DFT results

With DFT-PBE, we obtain for Ge3Si (space group P3m1, no. 156) a unit cell dimension a of 4.014 Å and a c of 13.17 Å.
Calculations on MgS3TeZn3 (space group Amm2, no. 38) with DFT-PBE yield a bulk modulus K of 57 GPa.